We ran LDA on CaY2O4 [Cmcm] and found that its calculated E_g (direct) is 3.144 eV.
When K6AgAuO2 [P-6m2] is calculated with LAK (remark: doubtful), the harmonic mean of the directional hole effective masses is 4.149 m_0.